Simulation summary

According to r2SCAN, a Zn atom (bonded to 4 O; 3.18 Å from the defect) at interstitial H (charge +1; as a hydroxyl; nearest metals In at 2.5 Å, Ga at 2.5 Å, Zn at 2.5 Å, In at 2.5 Å and In at 3.0 Å) in non-crystalline InGaZnO4 (remark: such values missed their lab check; a learned potential made the glass) has a quadrupole coupling C_Q of ⁶⁷Zn of 20.2 MHz and a field-gradient asymmetry η of 0.36.